Calculated properties

O vacancy in the vicinity of the a-Al₂O₃/a-HfO₂ interface, distance from interface 1 into the amorphous HfO₂: 0.9 Å by TASK (remark: one site in one model; a metastable level in HSE06; the defect moves or rebonds away from this site; a nearby site is lower; a lower state of another sort isn't counted; a lower structure may be missing; the same calculation in HSE06 missed its lab check) -> Fermi level above the amorphous HfO₂ VBM at which charge states +2 and +1 have equal formation energy 4.73 eV
tetragonal FeSi₂ (space group P4/mmm, no. 123), anti-site disordering, LRO parameter η = 0.74 (η = 1 perfectly ordered, η = 0 random), spins initialized parallel by LDA on PBEsol geometries (remark: not fully relaxed) -> mean absolute local magnetic moment 0.03 μB, maximum absolute atomic magnetic moment 1.40 μB
one Au adatom on monolayer WSe₂ stretched biaxially by 1.5% by rev-vdW-DF2 (remark: the same calculation in r2SCAN+rVV10 missed its lab check on barriers) -> ΔE_hop, easy direction 0.047 eV
cubic ZnSe (space group F4̄3m, no. 216), [111] tensile deformation with full transverse and shear relaxation by r2SCAN -> min. Zn-Se distance at max. stress (neighbors defined at zero strain) 2.46 Å, largest separation of initially neighbouring zinc and selenium atoms at the highest stress reached 2.75 Å
a-InGaZnO (In:Ga:Zn = 1:4:1), O atom (neighbours Ga at 1.85 Å (which has 4 O), Ga at 1.88 Å (4 O), Ga at 1.89 Å (5 O); 3.83 Å from the defect) at an O vacancy (charge +2; the missing O was bonded to 1 In and 2 Ga; nearest metals Ga at 2.1 Å, In at 2.1 Å, Ga at 2.6 Å, Ga at 3.0 Å and In at 3.5 Å) by LAK ΔSCF on r2SCAN geometries (remark: not checked against measurements; a learned potential made the glass; without the cell's charged background, about 0.2 eV higher per unit of positive charge) -> ΔEB(O 1s) with respect to the pristine-film O average 0.66 eV
rock-salt MgO, substitutional Hf impurity at the Mg site (HfMg), charge +1, spin 1/2, about D4h symmetry, nucleus: O with 1 Hf at 2.08 Å and 5 Mg at 2.14 to 2.17 Å, 2.08 Å from the atom with the most spin, mean of 2 alike by PBEsol on HSE06 geometries (remark: not a gapped ground state in this method) -> isotropic part of the ¹⁷O hyperfine tensor -11.3 MHz, ¹⁷O dipolar hyperfine coupling T (A∥ = a_iso + 2T) -0.54 MHz, e²qQ/h for ¹⁷O 0.75 MHz, local spin population from Voronoi analysis 0.006 electrons
clean m-ZrO₂(1̄11), O atom (in C4H9O; bonded to C, and to Zr of the surface; accepting an H bond from O) of reacted tBuOH (split into C4H9O (on Zr) and H (on O)), surface coverage 0.75 nm⁻² by r2SCAN on r2SCAN+rVV10 geometries (remark: other products may be lower) -> ground-state Bader charge of O -1.23 e, Bader atomic charge q(O) in the core-hole final state, hole charge counted -0.73 e, Bader electron gain ΔN of the adsorbate in response to core ionization (overestimates the transferred charge) 0.29
H₂ adsorbed on Ni/Si-terminated NiSi(111) precovered with 1.9 (EtCp) per nm², surface cell area 1.54 nm² by RPBE//rev-vdW-DF2 (remark: the same calculation in rev-vdW-DF2 missed its lab check on clean surfaces; the clean surface's cell may differ in width) -> weakening of adsorption relative to the clean surface (positive if weaker) 0.00 eV
zinc-blende Si₀.₅Ge₀.₅ (space group F4̄3m, no. 216), substitutional Nb impurity at the Si site (NbSi), ordered alloy, lowest-energy configuration for each charge state by r2SCAN (remark: not checked against measurements) -> P_min (q = 0), lowest principal value of the elastic dipole tensor Pij (P > 0 for expansion) 4.9 eV, P2 (q = 0), elastic dipole tensor eigenvalue with P1 ≤ P2 ≤ P3 (positive for expansion) 4.9 eV, largest eigenvalue of the defect force-dipole tensor at charge 0 (positive when the defect expands the lattice) 7.5 eV
Si(111) bearing one F per top Si atom, following adsorption of 5.2 F per nm², reaction 1/2 F2(g) → F(surface), 1.15 nm² surface cell by rev-vdW-DF2//r2SCAN+rVV10 (remark: r2SCAN+rVV10 missed its lab check on metals; a rebuilt layer, which a real surface needn't reach) -> cumulative average reaction energy up to this coverage, starting from zero -3.71 eV, ΔEr averaged over the coverage interval starting at 3.5 nm⁻² and ending at this coverage -3.88 eV
Al₂O₃(11̄02) (α phase, clean surface), ordered monolayer of the phosphonic acid C4H11O3P (R-PO(OH)2 → RPO3H* + H*, R = butyl, H* on a surface anion), surface density 4.11 molecules per nm², 1 in each cell by optB88-vdW on rev-vdW-DF2 geometries (remark: not checked against measurements) -> per-molecule reaction energy ΔEr (from the uncoated surface and gaseous reactant, ΔEr < 0 favorable) -4.51 eV
wurtzite GaN (space group P63mc), S on N's site next to Zn on Ga's site, charge 0, atom: S with 3 Ga at 2.23 to 2.24 Å and 1 Zn at 2.27 Å, part of the defect by PBEsol ΔSCF on r2SCAN geometries (remark: such values missed their lab check, which had only other elements) -> S 2p core-level binding energy shift relative to substitutional S on the N site in charge state +1 -0.68 eV
the reaction Ta(CH3)2(NH)Cl* → Ta(CH3)2Cl* + NH* on N-terminated ε-TaN(10-11) by optB88-vdW//rev-vdW-DF2 (remark: the same calculation in rev-vdW-DF2 missed its lab check) -> forward barrier Ea,fwd, referenced to the adsorbed reactant 0.84 eV
diffusion of the interstitial O along the coincidence interface of tetragonal MoSi2(110) with N-terminated TiN(111), domain-matched at 4:9 surface unit cells, 0.1° twist, TiN carrying strains of 0.9% and 0.6% by r2SCAN (remark: this method missed its lab check; an idealized interface) -> activation energy for migration along [1̄11] 1.41 eV, migration barrier in the plane, perpendicular to [1̄11] 1.41 eV, excess migration barrier over bulk for the easiest direction 0.55 eV, migration barrier in the easiest direction minus the bulk's, plus the segregation energy -3.03 eV
an O vacancy near the interface of amorphous Al2O3 on amorphous SiO2, 0.5 Å into the amorphous SiO2 from interface 1 by HISS (remark: one site in one model; shallow levels aren't counted; a lower state of another sort isn't counted) -> stable charge state at the VBM of amorphous Al₂O₃ 2 e, q(EF = E_CBM), a-Al₂O₃ 0.00 e
a-InGaZnO (In:Ga:Zn = 2:1:2), Ga atom (bonded to 4 O; 3.25 Å from the defect) at an O vacancy (charge +2; the missing O was bonded to 2 In and 1 Ga; nearest metals Ga at 2.0 Å, In at 2.2 Å, In at 2.5 Å, Ga at 3.3 Å and Zn at 3.6 Å) by LAK on r2SCAN geometries (remark: such values missed their lab check; a learned potential made the glass; includes a lasting rearrangement of the glass) -> C_Q(⁷¹Ga) 31.5 MHz
TiF₄ + Ga(CH₃)₃ → Ti(CH₃)F₃ + Ga(CH₃)₂F (gas-phase ligand exchange) by CCSD(T)//ωB97X-D3(BJ) (remark: not checked against measurements) -> enthalpy change of the reaction at 298 K 54.9 kJ/mol
a-InGaZnO (In:Ga:Zn = 1:3:2), Ga atom (with a share of the trapped electrons; neighbours O at 1.86, 1.87 and 1.89 Å; nearest metal In at 2.54 Å; 3.36 Å from the defect) at interstitial H (charge -1; as a hydroxyl; nearest metals Ga at 2.4 Å, Ga at 2.7 Å, Ga at 2.7 Å, In at 2.7 Å and In at 2.8 Å) by r2SCAN ΔSCF (remark: not checked against measurements; a learned potential made the glass; metals trap two of the electrons, and in HSE06 such forms are almost never as stable as charge +1; without the cell's charged background, about 0.2 eV higher per unit of positive charge) -> ΔEB(Ga 2p) with respect to the pristine-film Ga average -0.34 eV
hexagonal La2O3 (space group P-3m1), interstitial O, net spin 0 μB at charge 0 and 1 μB at charge -1, in a metastable form at charge -1 by DD-r2SCAN (remark: one charge is never the lowest (negative U); from an extrapolated curve; such barriers missed their lab check, and real ones can be far lower) -> Eb,n (classical, CC diagram, q = 0 before capture) 0.05 eV, Marcus electron-capture barrier, q = 0 0.06 eV
fluorinated monoclinic ZrO2(-111), with 18.0 F per nm², reaction Zr* + F* + Zn(C2H5)2(g) → Zr(C2H5)* + ZnF(C2H5)(g) at a top Zr atom (originally bonded to 6 F; already out on the surface, 6.4 Å from its lattice site), in a rebuilt form of the surface, 1.33 nm² cell by ωB97M-V//r2SCAN+rVV10 (remark: not checked against measurements; includes a rearrangement of the surface; the surface has many rebuilt forms, and lower ones may exist; the surface is metastable, as it has a lower form) -> reaction energy of ligand uptake 1.00 eV
2H-AlN, substitutional Ir impurity at the Al site (IrAl), charge -2, spin 1, about C3v symmetry, nucleus: Al with 4 N at 1.84 to 1.92 Å, 2.76 Å from the atom with the most spin, mean of 3 alike by HSE06 -> quadrupole coupling constant CQ(²⁷Al) -4.71 MHz, nuclear quadrupole coupling asymmetry η 0.88, local spin population from Voronoi analysis 0.017 electrons, net p-electron spin within the atom's projector augmented-wave sphere 0.001 electrons, d-orbital spin population in the atom's PAW sphere 0.004 electrons
reaction Ru(dmbd)(CO)3(g) + 5 O3(g) → Ru(s) + 9 CO2(g) + 5 H2(g), dmbd: 2,3-dimethylbutadiene by optB88-vdW//rev-vdW-DF2 (remark: this method missed its lab check, putting depositions too far uphill) -> reaction energy (electronic) -36.61 eV, ΔG at 200 °C with each gas at 1 bar -41.86 eV, ΔG at 300 °C with each gas at 1 bar -42.81 eV, ΔG at 400 °C with each gas at 1 bar -43.76 eV
chlorinated m-HfO₂(1̄11), Cl areal density 9.2 × 10¹⁴ cm⁻², reaction Hf* + Cl* + CF3COOH(g) → Hf(CF3COO)* + HCl(g) at a top Hf atom (originally bonded to 4 O and 3 Cl), 1.31 nm² surface cell by ωB97M-V//r2SCAN+rVV10 (remark: not checked against measurements; includes the strain of a crowded layer; may include a rearrangement of the surface) -> reaction energy of ligand uptake -0.76 eV
o-phase Hf₀.₅Zr₀.₅O₂(100) on an amorphous SiO₂ layer, O vacancy with added 2 F (charge +1; spin moment 1 μB; at the interface; nearest its centre are F at 1.0 Å, Hf at 1.5 Å and F at 1.6 Å) in a stack by PBEsol on HSE06 geometries (remark: atoms' shifts narrowly missed their lab check; one small model of the interface; the alloy is an ordered stand-in) -> defect-induced O 1s BE shift in the initial-state approximation (one atom, 4.8 Å from the defect center) 0.31 eV
Pd2Si (space group P-62m), interstitial B, another low site, B next to 6 Pd and 2 Si, host Si displaced off the lattice sites, 1.06 Å from the nearest ideal Si site by r2SCAN (remark: rough, from a coarse k-mesh) -> V_rel 7.5 Å³
a-InGaZnO (In:Ga:Zn = 2:3:1), 12 Zn atoms, quenched sample no. 8, free of defects by r2SCAN (remark: not checked against measurements; a learned potential made the glass) -> width (standard deviation) of the distribution of initial-state 1s shifts over zinc atoms 0.32 eV, most negative Zn 1s core-level binding-energy shift from the average (initial-state approximation) -0.54 eV, largest upward shift of the Zn 1s core-level binding energy from its site-averaged value (initial-state model) 0.60 eV
B- and P-doped silica glass with B:P:Si = 3:2:14 (simulated as Si₂₈B₆P₄O₇₅), reaction P-O + HCl → P-Cl + H-O of one molecule with one P-O bond, transition-state structure at a typical bond of length 1.56 Å, where the P under attack has 4 O neighbors and the departing O has 1 P and 1 Si, at 147° to the bond by r2SCAN+rVV10 (remark: the glass is a bond-switching model) -> r(P_attacked–O_leaving) 1.99 Å, distance between the attacked P and the Cl of the molecule 2.46 Å, d(Cl_molecule–H_transferred) 1.81 Å, distance of the transferred hydrogen atom from the leaving oxygen atom 1.02 Å
interstitial O near the interface of SiO2 on GaN(1-100), 0.6 Å into the amorphous SiO2 from interface 1, bonded to 2 Si at charge 0 by HISS (remark: one site in one model; shallow levels aren't counted; the defect moves or rebonds away from this site) -> stable charge state across the GaN band gap 0.00 e
a regular Al-O bond near the interface of Al2O3 on 4H-SiC(0001), 1.3 Å into the amorphous Al2O3 from interface 1, the Si face, (0001), of 4H-SiC against Al2O3, total charge 0, reaction: among the atoms of Al-O + HF, a step that breaks O-H and forms O-H by r2SCAN+rVV10 (remark: one path at one site in one model; a more direct path may be much lower; not checked against measurements) -> activation energy of the forward reaction 1.09 eV, activation energy for the reverse reaction, Ea,r 0.70 eV
pristine molybdenum (110) substrate, C atom (in CH3Si; bonded to 3 H and Si) of reacted SiMeCl3 (split into CH3Si (on Mo) and 3 × Cl (on Mo)), surface coverage 0.89 nm⁻² by r2SCAN on r2SCAN+rVV10 geometries (remark: other products may be lower) -> ground-state Bader charge of C -0.77 e, Bader atomic charge q(C) in the core-hole final state, hole charge counted -1.39 e, Bader electron gain ΔN of the adsorbate in response to core ionization (overestimates the transferred charge) 0.86
C (space group Fd-3m), Co on C's site, net spin 2 μB at charge -1 and 3 μB at charge -2 by DD-r2SCAN (remark: such values missed their lab check) -> ΔE_rel at q = -1, initial geometry q = -2 0.22 eV, Huang–Rhys S of the final charge state -1 after a vertical transition at the geometry of charge state -2 3.9, effective phonon energy ħΩ in charge state -1, along the -1/-2 configuration coordinate 56 meV, ΔE_rel at q = -2, initial geometry q = -1 0.23 eV, Huang–Rhys S of the final charge state -2 after a vertical transition at the geometry of charge state -1 4.0, effective phonon energy ħΩ in charge state -2, along the -1/-2 configuration coordinate 57 meV
alpha-quartz SiO₂, interstitial Cu paired with a substitutional Hf impurity at the Si site (Cuᵢ–Hf_Si), charge 0, spin 1/2, about C1 symmetry, nucleus: O with 1 Si at 1.59 Å and 1 Hf at 1.98 Å, 2.64 Å from the atom with the most spin by HSE06 (remark: this charge is never the stable one) -> smallest-magnitude principal value of the ¹⁷O hyperfine tensor -25.4 MHz, ¹⁷O A-tensor eigenvalue of intermediate magnitude -26.1 MHz, largest-magnitude principal value of the ¹⁷O hyperfine tensor -66.2 MHz, core contribution to the ¹⁷O Fermi contact term 10.6 MHz